First-principles data

hexagonal Au1 C2 Ga1 Hf4 [P-6m2, hexagonal] / r2SCAN meta-GGA / Ga 4p electron count per atom (filled states): 2.2 / Ga 4p-band center vs. E<sub>F</sub> (occupied states): -2.20 eV / C 2p electron count per atom (filled states): 3.3 / C 2p-band center vs. E<sub>F</sub> (occupied states): -3.50 eV
C7H12CuN5S3 [P21/m] / r2SCAN+rVV10 / H 1s electron count per atom (filled states): 0.6 / mean energy of the filled hydrogen 1s states measured from the valence band edge: -7.16 eV / S 3p electron count per atom (filled states): 4.4 / mean energy of the filled sulfur 3p states measured from the valence band edge: -2.65 eV